Sn4S5Se3 [P3m1], -0.5% biaxial strain in the (0001) plane | PBE+D3(BJ) | strain normal to the (0001) plane: 0.403 %
Zn5CdMg2Se8 [R3m], under biaxial strain of -1% in the (0001) plane | PBE | strain normal to the (0001) plane: 0.675 %
Cd2SrAs2 [P-3m1], under biaxial strain of +1.2% in the (0001) plane | PBEsol | strain normal to the (0001) plane: -0.839 %
CuAl2 [P-3m1], under biaxial strain of +2.4% in the (0001) plane | PBE | strain normal to the (0001) plane: -1.319 %